Calculated properties

r²SCAN with HSE06's shift gives Al33.7Mg11.2O41.9N13.2 glass (remark: a learned potential made the glass) a theoretical Eg (Tauc) of 4.25 eV and a real part of the refractive index at 633 nm of 1.767.
r2SCAN gives Si0.375C0.458N0.167:H glass (28 at.% H, 2.450 g/cm3) (remark: a learned potential made the glass) a zero-frequency dielectric constant of 8.14.
r²SCAN+rVV10 predicts that B:H glass (20 at.% H, 2.191 g/cm3) (remark: a learned potential made the glass) has a modulus of elasticity in tension of 303 GPa, a ⟨CN⟩ of 6.15, a mean nearest-neighbour bond distance of 1.769 Å, a ΔEf of 0.128 eV/atom and a mean normal stress (positive in compression) of 9.5 GPa.
r²SCAN+D3 predicts that arsenic-tellurium-selenium glass (41 at.% As, 39.5 at.% Te and 19.5 at.% Se) (remark: a learned potential made the glass) has a formation energy E_f of 0.0707 eV/atom.
r²SCAN with HSE06's shift predicts that In17.8Sn13.4Si5.1O63.7 glass (remark: a learned potential made the glass) has a theoretical Eg (Tauc) of 2.42 eV and a real part of the refractive index at 633 nm of 2.008.
r²SCAN with HSE06's shift gives Ti27.9Sr4.5Zr2.4O65.2 glass (remark: a learned potential made the glass) a theoretical Eg (Tauc) of 4.09 eV and a real part of the refractive index at 633 nm of 2.292.
r²SCAN with HSE06's shift predicts that Ti25.8Nb6.5O67.7 glass (remark: a learned potential made the glass) has a theoretical Eg (Tauc) of 3.96 eV and a real part of the refractive index at 633 nm of 2.405.
r²SCAN+rVV10 predicts that amorphous As28Te65Se7 (remark: a learned potential made the glass) has a gravimetric density of 5.374 g/cm³, a modulus of elasticity in tension of 18.8 GPa, a ⟨CN⟩ of 2.40, a mean nearest-neighbour bond distance of 2.684 Å and a ΔEf of 0.105 eV/atom.
r2SCAN predicts that amorphous Fe75B16Nb9 (remark: a learned potential made the glass) has a gravimetric density of 7.555 g/cm³, a ⟨CN⟩ of 12.3, a mean nearest-neighbour bond distance of 2.536 Å and a ΔEf of 0.0528 eV/atom.
r²SCAN+rVV10 gives Al27B7.3Zr5.1Si3.4O34.3N22.9 glass (remark: a learned potential made the glass) a gravimetric density of 3.361 g/cm³, a modulus of elasticity in tension of 151 GPa, an average cation CN of 4.30, a mean nearest-neighbour bond distance of 1.845 Å and a ΔEf of -2.34 eV/atom.
r²SCAN+rVV10 gives amorphous Si76Al18B6 oxynitride with 46% N (remark: a learned potential made the glass) a gravimetric density of 2.781 g/cm³, a modulus of elasticity in tension of 156 GPa, an average cation CN of 3.97, a mean nearest-neighbour bond distance of 1.701 Å and a ΔEf of -2.02 eV/atom.
r²SCAN+rVV10 predicts that germanium-arsenic-phosphorus-selenium glass (16 at.% Ge, 18 at.% As, 7 at.% P and 59 at.% Se) (remark: a learned potential made the glass) has a gravimetric density of 4.147 g/cm³, a modulus of elasticity in tension of 15.7 GPa, a ⟨CN⟩ of 2.57, a mean nearest-neighbour bond distance of 2.388 Å and a ΔEf of -0.108 eV/atom.
r2SCAN predicts that titanium-nitrogen glass (66 at.% Ti and 34 at.% N) (remark: a learned potential made the glass) has a gravimetric density of 4.799 g/cm³, a ⟨CN⟩ of 10.6, a mean nearest-neighbour bond distance of 2.616 Å and a ΔEf of -1.15 eV/atom.
r²SCAN+rVV10 gives Ta23.3Hf6.2O70.5 glass (remark: a learned potential made the glass) a gravimetric density of 7.881 g/cm³, a modulus of elasticity in tension of 99.7 GPa, an average cation CN of 5.74, a mean nearest-neighbour bond distance of 1.989 Å and a ΔEf of -3.15 eV/atom.
r²SCAN+rVV10 gives arsenic-tellurium-selenium glass (39 at.% As, 13 at.% Te and 48 at.% Se) (remark: a learned potential made the glass) a gravimetric density of 4.661 g/cm³, a modulus of elasticity in tension of 15.8 GPa, a ⟨CN⟩ of 2.40, a mean nearest-neighbour bond distance of 2.479 Å and a ΔEf of -0.00265 eV/atom.
r²SCAN with HSE06's shift gives germanium-arsenic-selenium glass (35 at.% Ge, 9 at.% As and 56 at.% Se) (remark: a learned potential made the glass) a real part of the refractive index at 1550 nm of 2.843.
r2SCAN predicts that amorphous Ga30Sb11Se59 (remark: a learned potential made the glass) has a zero-frequency dielectric constant of 15.9.
r²SCAN+rVV10 predicts that Hf21.3Nb6.5Si4.5O67.7 glass (remark: a learned potential made the glass) has a gravimetric density of 7.384 g/cm³, a modulus of elasticity in tension of 122 GPa, an average cation CN of 5.95, a mean nearest-neighbour bond distance of 2.037 Å and a ΔEf of -3.42 eV/atom.
r²SCAN+rVV10 predicts that Ge3S7 glass (remark: a learned potential made the glass) has a gravimetric density of 2.528 g/cm³, a modulus of elasticity in tension of 13.1 GPa, a ⟨CN⟩ of 2.60, a mean nearest-neighbour bond distance of 2.222 Å and a ΔEf of -0.255 eV/atom.
r²SCAN with HSE06's shift predicts that Ti16.4Nb14.5O69.1 glass (remark: a learned potential made the glass) has a theoretical Eg (Tauc) of 4.04 eV and a real part of the refractive index at 633 nm of 2.328.
r²SCAN+rVV10 gives Si26.2B11.2O48.7N13.7 glass (remark: a learned potential made the glass) a gravimetric density of 2.262 g/cm³, a modulus of elasticity in tension of 75.8 GPa, an average cation CN of 3.67, a mean nearest-neighbour bond distance of 1.590 Å and a ΔEf of -2.36 eV/atom.
r2SCAN predicts that glassy iron-silicon-boron (73 at.% Fe, 13 at.% Si and 14 at.% B) (remark: a learned potential made the glass) has a gravimetric density of 6.974 g/cm³, a ⟨CN⟩ of 12.2, a mean nearest-neighbour bond distance of 2.497 Å and a ΔEf of -0.0477 eV/atom.
r²SCAN with HSE06's shift gives germanium-silicon-tellurium glass (17 at.% Ge, 41 at.% Si and 42 at.% Te) (remark: a learned potential made the glass; this method failed a lab check: Tauc gap, between like materials) a theoretical Eg (Tauc) of 0.847 eV.
r²SCAN+rVV10 predicts that Ti25Ta3Hf2.6Zr2.3O67.2 glass (remark: a learned potential made the glass) has a gravimetric density of 4.900 g/cm³, a modulus of elasticity in tension of 127 GPa, an average cation CN of 5.78, a mean nearest-neighbour bond distance of 1.974 Å and a ΔEf of -3.32 eV/atom.